{"compound": "o-HfO2", "space_group": "Pca21", "system": "point defect H(i), charge 0, spin 1/2, about C1 symmetry, nucleus: Hf with 7 O at 2.03 to 2.27 Å, 4.66 Å from the atom with the most spin", "method": "DFT-HSE06", "remark": "hardly checked against measurements for such a metal; this charge is never the stable one; the electron may be partly the host's own; the orbital term is left out, and may be large; the isotropic part lacks core polarization", "¹⁷⁷Hf HFC principal value Aii (lowest in magnitude) [MHz]": 19.6, "hafnium-177 hyperfine interaction tensor eigenvalue with the middle absolute value [MHz]": 20.0, "hafnium-177 hyperfine interaction tensor eigenvalue farthest from zero [MHz]": 21.8}